RPBE on rescaled r2SCAN geometries run on Mo (molybdenum) (Im-3m), interstitial C paired with Mn substituting for Mo, supercell size: 108 sites (remark: not checked against measurements; the functionals find different magnetic states; the interaction reaches far, so further shells and periodic images may matter; only an order of magnitude, with no vibrational entropy) finished: log10 of the equilibrium association constant K = [XY]/([X][Y]) in dilute solution at 100 °C (pair and free-solute concentrations per host atom) = 11.0, log10 of the equilibrium association constant K = [XY]/([X][Y]) in dilute solution at 400 °C (pair and free-solute concentrations per host atom) = 6.2
PBEsol on rescaled r2SCAN geometries run on RuAl (ruthenium aluminide) (Pm-3m), interstitial-interstitial H–O complex, CsCl-type structure, 108-site supercell (remark: not checked against measurements; only an order of magnitude, with no vibrational entropy) finished: log10 of the equilibrium association constant K = [XY]/([X][Y]) in dilute solution at 100 °C (pair and free-solute concentrations per host atom) = 0.6, log10 of the equilibrium association constant K = [XY]/([X][Y]) in dilute solution at 400 °C (pair and free-solute concentrations per host atom) = 0.5
r2SCAN run on NiSi (nickel monosilicide) (Pnma), As–O complex, with As substituting for Si and O sitting off-center in the Ni vacancy,, MnP-type structure, 96-site supercell (remark: not checked against measurements; may include binding to the vacancy beside O; only an order of magnitude, with no vibrational entropy) finished: log10 of the equilibrium association constant K = [XY]/([X][Y]) in dilute solution at 100 °C (pair and free-solute concentrations per host atom) = 7.5, log10 of the equilibrium association constant K = [XY]/([X][Y]) in dilute solution at 400 °C (pair and free-solute concentrations per host atom) = 4.3
PBEsol on rescaled r2SCAN geometries run on CuAl2 (I4/mcm), Mn-O pair (Mn on Cu's site and interstitial O), θ phase structure, 96-site supercell (remark: not checked against measurements; the functionals find different magnetic states; only an order of magnitude, with no vibrational entropy) finished: log10 of the equilibrium association constant K = [XY]/([X][Y]) in dilute solution at 100 °C (pair and free-solute concentrations per host atom) = 2.8, log10 of the equilibrium association constant K = [XY]/([X][Y]) in dilute solution at 400 °C (pair and free-solute concentrations per host atom) = 2.2